Computed values

compound, case, theory, remark, ¹⁷O quadrupole coupling constant (C_Q) [MHz]
non-crystalline InGaZnO4, "O atom (bonded to 1 In, 1 Ga and 1 Zn; to 2 In, 1 Ga and 1 Zn without the defect; 1.71 Å from the defect) at interstitial H (charge -1; as a hydroxyl; nearest metals Zn at 2.4 Å, Zn at 2.5 Å, Zn at 2.6 Å, In at 2.6 Å and Ga at 2.8 Å)", HSE06 on r²SCAN geometries, "such values missed their lab check; a learned potential made the glass; it may ionize in a larger cell; metals trap two of the electrons, and in HSE06 such forms are almost never as stable as charge +1", 4.07